According to G0W0@ωB97X-D3(BJ)//ωB97X-D3(BJ), gaseous RhFCl2 (name: dichlorofluororhodium) (remark: not checked against measurements) has a binding energy of occupied level 13 (counted from the highest, with levels of like energy grouped) of 13.8 eV, a binding energy of occupied level 14 (counted from the highest, with levels of like energy grouped) of 13.9 eV, a binding energy of occupied level 15 (counted from the highest, with levels of like energy grouped) of 14.2 eV, a binding energy of occupied level 16 (counted from the highest, with levels of like energy grouped) of 14.2 eV, a binding energy of occupied level 17 (counted from the highest, with levels of like energy grouped) of 14.5 eV and a binding energy of occupied level 18 (counted from the highest, with levels of like energy grouped) of 14.8 eV.